hydroxyl-terminated beta-Ga2O3 (010) surface carrying 5.8 OH/nm² at terminal sites and 5.8 OH/nm² at bridging sites, Zr atom (in C9H17N2Zr; bonded to 2 N and 5 C, and to 3 O of the surface) of the adsorbed product of the step O-H* + ZrCp(NMe2)3 → O-Zr(C5H5)(NMe2)2* + HNMe2, coverage 0.73 per nm² by HSE06 ΔSCF on r2SCAN+rVV10 geometries (remark: its lab check passed, but had no case like this; its calibration, in a metal, may not carry over; the product may have lower forms; less sure for a transition metal in a compound) -> core-level Zr 3d5/2 binding energy (from the vacuum level of the adsorbate-free surface, calibrated to one measured line) 186.17 eV
an O vacancy with added H near the interface of amorphous SiO2 on β-Ga2O3(-201), 1.0 Å into the β-Ga2O3 from interface 1 by HSE06 (remark: one site in one model; the passivant doesn't stay bonded at the defect; its depth differs with its charge) -> net spin moment (charge state +1) 0.00 μB, length of the H atom's shortest bond, to O (charge state +1) 0.976 Å, intrinsic atomic orbital (IAO) charge of the H atom (charge state +1) 0.40 e
rearranged form of amorphous HfO2 with F, then modified (added HF: 1.7 per nm²), recoil ejection of HfF5 from the surface, kick along the outward normal to the group HfF5 as a whole with ligands that it shared with its neighbours, which has 1 Hf-O and 4 F-Hf bonds to the surface and whose Hf lies 1.84 Å below the highest atom, 1.19 nm² cell at 0 K by PBEsol on r2SCAN geometries (remark: not checked against measurements; a learned potential made the glass) -> frozen-atom removal energy (to take neutral HfF5 far away with every atom frozen) 13.46 eV
splitting of CF3C(O)2CHC(CF3)O* into co-products CHC(CF3)O* and CF3C(O)O* on the (100) face of rhodium by RPBE//rev-vdW-DF2 -> activation barrier from the adsorbed reactant 0.53 eV
the aqueous cleavage of the Si-O bond of Si(OH)F2-OSiH3 (a cluster model of SiO2) by water, 4 further explicit waters, in pure water, associative path by LC-ωPBE-D3(BJ)/SMD//B3LYP-D4 (remark: this method missed its lab check; in ωB97M-V/SMD it lies below a neighboring minimum, so is no barrier from that side) -> Gibbs energy of the fourth transition state relative to the separated reactants (Si-O breaks, 25 °C) 43.6 kJ/mol
reaction Ru(cod)(CO)3* → Ru(CO)3* + cod* on Ru(0001) precovered with 7.5 NH per nm², 1.59 nm² cell, cod: 1,5-cyclooctadiene by RPBE//rev-vdW-DF2 (remark: the layer has a lower arrangement that the search missed; only an estimate, as no saddle converged) -> energy of the transition state relative to the gas-phase reactant 1.24 eV, energy of the transition state less that on the clean surface, both relative to the gas 0.36 eV
clean Cu(100) single-crystal surface, ordered monolayer of the sulfonic acid C10H5F17O3S (R-SO3H → RSO3* + ½ H2, R = 1H,1H,2H,2H-perfluorodecyl), 2.25 molecules per nm², 1 per cell by optB88-vdW on rev-vdW-DF2 geometries (remark: not checked against measurements) -> reaction energy per molecule (from the uncoated surface and the gas, negative if favourable) -2.31 eV
Mo3Al (Pm-3n), interstitial He, most stable site, He next to 3 Mo and 2 Al, He taken from He gas by r²SCAN (remark: not checked against measurements) -> solution energy (without zero-point energy) 5.09 eV, solution energy (with zero-point energy) 5.18 eV
single Rh adatom at an A step (with a square microfacet) of Hf(0001) by transition-state theory on r2SCAN+rVV10 with PBEsol's prefactor (remark: this method missed its lab check on barriers; the slab's magnetism may be an artefact; the prefactor is assumed, and may be tenfold off) -> rate per path of descending the step by exchange (25 °C) 0.040 s⁻¹, rate per path of descending the step by exchange (100 °C) 25 s⁻¹, rate per path of descending the step by exchange (250 °C) 38000 s⁻¹, rate per path of descending the step by exchange (400 °C) 2.2e+06 s⁻¹
NH3 adsorbed on CsCl-type RuSi(110), Ru/Si termination, N precoverage 6.2 nm⁻², 0.97 nm² cell by rev-vdW-DF2 (remark: the surface itself rearranges) -> shortest bond from adsorbate N to surface Si 1.93 Å, longest N-H bond length within the adsorbate 1.05 Å
CuAu-I ordered In0.5Ga0.5As, V_Ga-H_i, In and Ga in alternate (001) planes (the real alloy is mostly random), charge -2, Cs symmetry by PBEsol at r2SCAN's lattice -> bond length H-As (at the defect, 64-site cell, one k-point) 1.534 Å
MgF2(110), reaction Mg(OCH3)* + F* + CH3OH(g) → Mg(OCH3)2* + HF(g) at a top Mg atom (originally bonded to 5 F), 1.58 nm² cell by ωB97M-V//r2SCAN+rVV10 (remark: not checked against measurements; a state may be metastable) -> reaction energy of the ligand's uptake 0.66 eV
free-standing InSe monolayer with an Sn adatom by HSE06 (remark: such values missed their lab check) -> transition level above valence band (+2/+1) 0.53 eV, transition level below conduction band (+2/+1) 1.74 eV, transition level relative to the vacuum level (+2/+1) -5.90 eV, transition level above valence band (+1/0) 1.47 eV, transition level below conduction band (+1/0) 0.79 eV, transition level relative to the vacuum level (+1/0) -4.96 eV
zircon (ZrSiO4), Al_Si-F_O, charge -1, spin 1/2, about Cs symmetry, nucleus: F with 1 Al at 1.74 Å and 2 Zr at 2.25 to 2.36 Å, part of the defect, 2.25 Å from the atom with the most spin by r2SCAN on HSE06 geometries (remark: in a test radical the isotropic part was over 25% off the all-electron value) -> isotropic ¹⁹F hyperfine coupling a 11.9 MHz, axial ¹⁹F hyperfine coupling b (A∥ = a + 2b) 15.5 MHz
α-cristobalite SiO2(101) with 4.9 single silanols per nm², reaction O-AlMe2* + tBuOH → O-AlMe(OtBu)* + CH4 (co-reactant's ligand exchange; following O-H* + AlMe3 → O-AlMe2* + CH4; the grafted Al is bonded to one O and one OH of the surface), 1.63 nm² cell by HSE06-D3(BJ)//r2SCAN+rVV10 with a CCSD(T) cluster correction (remark: r2SCAN+rVV10 missed its lab check on barriers) -> activation barrier (from the adsorbed state) 1.03 eV, transition-state energy (relative to the separated reactants) -0.07 eV, reverse barrier (from the adsorbed products) 1.38 eV
amorphous Ga-Zn oxide (Ga:Zn = 2:1), O atom (bonded to 2 Ga and 1 Zn; 2.86 Å from the defect) at interstitial H (charge +1; as a hydroxyl; nearest metals Zn at 2.4 Å, Ga at 2.4 Å, Ga at 2.6 Å, Zn at 2.6 Å and Ga at 2.8 Å) by LAK on r2SCAN geometries (remark: such values missed their lab check; a learned potential made the glass; includes a lasting rearrangement of the glass) -> quadrupole coupling C_Q of ¹⁷O 5.05 MHz
ordered Hf0.5Zr0.5O2 (Pc, no. 7), Sr_Hf-Sr_Hf, polar orthorhombic phase, Hf and Zr in alternate (001) planes, charge -1, spin 1/2, about C1 symmetry, nucleus: O with 1 O at 2.06 Å, 1 Hf at 2.11 Å, 1 Zr at 2.11 Å and 1 Sr at 2.28 Å, with the most spin by HSE06 (remark: this charge is never the stable one) -> net p spin on the atom (in its PAW sphere) 0.502 electrons
hydroxylated m-ZrO2(001) (7.5 μ-OH per nm²), band of the Mo-O stretch of O bonded to Mo (one mode per cell) at the reacting site after the step O-H* + MoO2Cl2 → O-MoO2Cl* + HCl, 1.1 nm² cell by r2SCAN+rVV10 (remark: such values missed their lab check in r2SCAN+rVV10; the product may have lower forms) -> harmonic wavenumber 996 cm-1, harmonic wavenumber with D in place of H 996 cm-1
Al0.75Sc0.25N (wurtzite), Si content 6.25% of cation sites, compensating cation vacancies 2.08% of cation sites, (0001) film at +1% biaxial strain, one quasi-random Al32Sc12Si3N48 cell, lowest unconstrained path found for polarization reversal in 48 formula units by HSE06 on r2SCAN+rVV10 geometries -> computed band gap (at the transition state) 4.10 eV
the reaction Hf(HF)(NH)F2* → Hf(NH)F2* + HF* on Hf/N-terminated HfN(100) by RPBE//rev-vdW-DF2 (remark: freeing the products takes more than this barrier; no saddle, as the path falls straight to the products; a reactant or product has no intact minimum; the top lies below the separated reactants or products) -> energy of the proposed path's top above the adsorbed reactant -0.27 eV
the reaction SiH2I2* → SiHI2* + H* on Si-terminated TaSi2(10-12) precovered with 11.8 Si per nm², 1.53 nm² cell by r2SCAN+rVV10//rev-vdW-DF2 (remark: not checked against measurements) -> reaction energy (each species adsorbed separately) -1.32 eV
a shorted capacitor of wurtzite Al0.67Sc0.33N (0001) between Ti-ended TiN(111) electrodes, 8 cation planes thick, ordered alloy with zigzag chains of the rarer cation, rock-salt TiN strained to fit the film, abrupt single-domain model, with Pt in place of the metal of the electrode's first plane at its top interface, polarized toward the top interface by PBEsol on r2SCAN+rVV10 geometries (remark: not checked against measurements; the electrode is strained by up to 5.6%; an electrode reconstructed) -> shift of the top interface's electron barrier from the unmodified interface's 0.49 eV
fluorinated (110) surface of rutile GeO2, with terminal and bridging F at 5.6 and 5.6 nm⁻² respectively, etch step *GeF + HCl(g) → *GeF-Cl + H (on 1 O) (HCl splitting its H-Cl bond), 1.07 nm² cell by RPBE//r2SCAN+rVV10 (remark: not checked against measurements; other bonds change too; sensitive to the slab's thickness) -> activation barrier (from the adsorbed state) 2.43 eV, transition-state energy (relative to the separated reactants) 2.46 eV, reverse barrier 0.93 eV
a-In–Ga–Zn–O with cation ratio In:Ga:Zn = 2:1:2, Zn atom (bonded to 4 O; 3.10 Å from the defect) at interstitial H (charge -1; as H on metal; nearest metals Ga at 1.7 Å, In at 1.8 Å, Zn at 3.0 Å, In at 3.0 Å and Zn at 3.1 Å) by LAK on r2SCAN geometries (remark: such values missed their lab check; a learned potential made the glass; usually not the lowest form at this charge; includes a lasting rearrangement of the glass) -> quadrupole coupling C_Q of ⁶⁷Zn 21.3 MHz
a-InGaZnO4 (cooling rate 3 K/ps), O atom (bonded to 2 In, 1 Ga and 1 Zn; 3.40 Å from the defect) at interstitial H (charge +1; as a hydroxyl; nearest metals In at 2.6 Å, In at 2.6 Å, In at 2.6 Å, Zn at 2.7 Å and Zn at 3.0 Å) by LAK on r2SCAN geometries (remark: such values missed their lab check; a learned potential made the glass) -> quadrupole coupling C_Q of ¹⁷O -2.42 MHz
zirconium disilicide (Cmcm, no. 63), Sn_Zr by r²SCAN (remark: not checked against measurements) -> solution energy (against bulk Sn and bulk Zr) 5.22 eV
freestanding corundum-type Al2O3 (α phase, R-3c) nanosheet with (0001) faces and a thickness of 7 cation layers, indexed on a 4.8 × 4.8 × 13.0 Å cell, 2×2 cell, bare, doped with 1 Sc for Al per 78 Å² cell, dopants in the outermost cation layer by r2SCAN on r2SCAN+rVV10 geometries (remark: not checked against measurements) -> solution energy (taking up bixbyite Sc2O3 and giving off corundum) 0.465 eV per Sc, change on doping in the vacuum-level step (face near the dopants minus far face) -0.93 eV
a-In–Ga–Zn–O with cation ratio In:Ga:Zn = 3:1:1, O atom (bonded to 3 In and 1 Zn; 3.02 Å from the defect) at an O vacancy (charge 0; the missing O was bonded to 3 In and 1 Zn; nearest metals In at 1.8 Å, In at 2.1 Å, Zn at 2.4 Å, In at 2.4 Å and Ga at 2.9 Å) by HSE06 on r2SCAN geometries (remark: such values missed their lab check; a learned potential made the glass) -> quadrupole coupling C_Q of ¹⁷O 3.23 MHz
amorphous ternary oxide containing indium and zinc in a mole ratio of 1 to 5, Zn atom (bonded to 2 O and 1 H; to 4 O without the defect; 1.73 Å from the defect) at interstitial H (charge -1; as H on metal; nearest metals Zn at 1.7 Å, Zn at 1.7 Å, Zn at 1.9 Å, Zn at 3.1 Å and Zn at 3.2 Å) by r²SCAN (remark: not checked against measurements; a learned potential made the glass; usually not the lowest form at this charge; without the cell's charged background, about 0.2 eV higher per unit of positive charge; with the core hole its sign may differ) -> initial-state Zn 1s binding-energy shift (relative to its element's mean in the defect-free film) 1.88 eV, initial-state Zn 1s binding-energy shift (relative to the same atom without the defect) 1.39 eV
Ti2AlC (P6_3/mmc, no. 194), Sn_C by r²SCAN -> Bader charge of Sn -1.05 e, magnetic moment of Sn 0 μB, relaxation volume 25.5 Å³, shortest Sn-Ti distance 2.46 Å, shortest Sn-C distance 3.10 Å
Rh(CH2CHCH2)(CO)2* → Rh(CH2CHCH)(CO)2* + H* step on RhSi(011) with Si termination, MnP prototype, axes b < a < c, and 20.2 Rh per nm² preadsorbed, 1.58 nm² cell by harmonic transition-state theory on r2SCAN+rVV10//rev-vdW-DF2 (remark: the same calculation in rev-vdW-DF2 missed its lab check on clean surfaces' barriers; an adsorbed state may be short-lived; it may split as it lands; the barrier may be too high, as the path starts above the reactants' lowest state; may be too fast, as any rise to the separated fragments isn't counted) -> log10 of the forward rate constant in s⁻¹ (200 °C) 5.5, log10 of the forward rate constant in s⁻¹ (300 °C) 7.0, log10 of the forward rate constant in s⁻¹ (400 °C) 8.0
Al2O3 on Si(001), Al atom (bonded to 4 O at 1.71 to 1.86 Å; 4.5 Å from the defect's centre; 3.2 Å into the amorphous Al2O3 from the interface) at a Si dangling bond (backed by two Si and one O) (charge 0; spin moment 1 μB; 0.6 Å into the Si from the interface) in a stack by r2SCAN ΔSCF on HSE06 geometries (remark: atoms' shifts narrowly missed their lab check; one small model of the interface; the mean of any spin-split line; the frozen core made Al's shifts 12% off in test molecules) -> core-level Al 2p binding-energy shift (relative to the mean line inside the amorphous Al2O3 without the defect) -0.80 eV